Computed values

r2SCAN+rVV10 gives MoO2Cl2 adsorbed on a full inhibitor layer of 2,2,6,6-tetramethyl-3,5-heptanedione (enol) (bound by Hthd → C11H19O2* + ½ H2; 1.7 per nm²), less one molecule per cell, on clean (100)-oriented TiN surface (slab cell with a surface area of 1.78 nm²) (remark: its electronic state is in doubt) a shortest distance from the molecule's O to the surface's Ti of 1.90 Å, a shortest distance from the molecule's Mo to the surface's N of 2.04 Å, a z-position of the precursor Mo relative to the top heavy atom of the undisturbed layer of -3.6 Å and a Bader charge of the adsorbate of -1.68 e.